Calculated properties

RPBE//rev-vdW-DF2 gives CH₃O adsorbed on Ru(101̄5) in the presence of 1.8 preadsorbed ethylbenzene molecules per nm² (1.69 nm² cell, PhEt: ethylbenzene) (remark: the same calculation in rev-vdW-DF2 missed its lab check on clean surfaces) a formation energy (against CH4(g), H2O(g) and H2(g)) of 0.96 eV.